Computed values

According to PET-OMat-S (machine-learned potential), Ca2PdPtGa4Sn2 (Amm2) has a bulk modulus B of 64 GPa.